Calculated properties

Within HSE06, the (11-20) surface of MgCd2ZnS4 in P3m1 (10.0 Å film) is found to have a computed smallest direct gap of 3.204 eV.